Computed values

crystal, space group, method, cell volume per atom [Å^3/atom]
YMnGa, P-62m, r²SCAN, 20.6